## amorphous InGaZnO4, O atom (bonded to 3 In; 2.67 Å from the defect) at an O vacancy (charge 0; the missing O was bonded to 2 In and 2 Zn; nearest metals In at 1.7 Å, Zn at 1.8 Å, In at 2.4 Å, Ga at 3.0 Å and Zn at 3.5 Å)
HSE06 on r²SCAN geometries results
remark: such values missed their lab check; a learned potential made the glass; includes a lasting rearrangement of the glass
quadrupole coupling C_Q of ¹⁷O: 3.97 MHz